compound; symmetry; theory; remark; enthalpy of formation [eV per atom]; expt.
GeLi2MgTe4; No. 82; DFT-PBEsol; -; -0.56; -
TiZr7; Immm; DFT-r2SCAN; -; 0.06; -
SnGeSeTe; P21/m; rev-vdW-DF2; -; -0.22; -
Mg4Ni3In; P4/mmm; DFT (LDA); doubtful: it includes the strain energy of another functional's geometry; -0.12; -
americium disulfide (AmS2); No. 11; DFT-r2SCAN; not the ground state; -1.61; -
HfNb6P4; No. 187; MACE-MPA-0 (machine-learned potential); -; -0.88; -
uranium digermanide (UGe2); No. 65; DFT-PBEsol; -; -0.24; formation enthalpy = -20.9 kcal/mol (298 K)
Cu2Pt3Ti; No. 65; DFT-PBEsol; -; -0.58; -
C2MoZr2; No. 187; PET-OMAD-S (machine-learned potential); -; -0.51; -
MoO8Ti2Zr; No. 89; DFT-r2SCAN; -; -3.05; -
Ta2TiW8; No. 12; DFT-HSE06; -; -0.06; -
PtS4Ta3Te4; No. 160; BEEF-vdW; doubtful: it includes the strain energy of another functional's geometry; -0.57; -